{"compound": "a-Sn–W–Ga–O (20.8 at.% Sn, 6.4 at.% W, 4.8 at.% Ga and 68 at.% O)", "method": "r²SCAN", "remark": "a learned potential made the glass", "static dielectric constant": 13.7}
{"compound": "amorphous Ge₂₄Sb₂₂Si₆Te₄₈", "method": "a learned potential", "ρ_mass [g/cm³]": 5.443, "number density (ρ_N) [atoms/nm³]": 30.59, "average coordination": 3.057}
{"compound": "amorphous HfSiLaOxNy (Hf:Si:La = 44:31:25, O:N = 77:23)", "method": "r²SCAN with HSE06's shift", "remark": "a learned potential made the glass", "computed Tauc band gap [eV]": 4.22, "refractive index at a wavelength of 633 nm": 2.062}
{"compound": "amorphous B₀.₄₃K₀.₃Si₀.₁₈Al₀.₀₉O₁.₂₉", "method": "r²SCAN+rVV10", "remark": "a learned potential made the glass", "average nearest-neighbor bond length [Å]": 2.170, "energy of formation [eV atom⁻¹]": -2.67}
{"compound": "amorphous As38In5Se57", "method": "r²SCAN+rVV10", "remark": "a learned potential made the glass", "mass density ρ_m [g/cm³]": 4.630, "Young's modulus [GPa]": 18.8, "mean coordination number ⟨r⟩": 2.59, "average nearest-neighbor bond length [Å]": 2.478, "energy of formation [eV atom⁻¹]": -0.0923}
{"compound": "amorphous Ge₄₄Se₁₈Si₁₄Te₂₄", "method": "r²SCAN", "remark": "a learned potential made the glass", "static dielectric constant": 19.7}
{"compound": "amorphous Si–N–H (47 at.% Si, 17 at.% N and 36 at.% H, ρ = 2.160 g/cm³)", "method": "r²SCAN", "remark": "a learned potential made the glass", "static dielectric constant": 9.15}
{"compound": "amorphous Si58Al42 oxide", "method": "r²SCAN", "remark": "a learned potential made the glass", "ΔE_f [eV atom⁻¹]": -2.97}